compound, space group, functional, result
LuFe4P2, P42/mnm, r2SCAN meta-GGA, shear modulus 63 GPa; Young's modulus 163 GPa
Cs2Ag2HgAs2, #12, HSE06 with spin-orbit coupling, excess of the least direct gap over the band gap by HSE06 with spin-orbit coupling 0.00 eV; narrowing of HSE06's band gap by spin-orbit coupling 0.03 eV
HgThMoSe6, P1, r2SCAN+rVV10, formation energy -0.94 eV/atom
ZrWO4, P2/c, r2SCAN meta-GGA, density 7.80 g/cm³; energy above competing phases 213 meV/atom; cohesive energy 6.88 eV/atom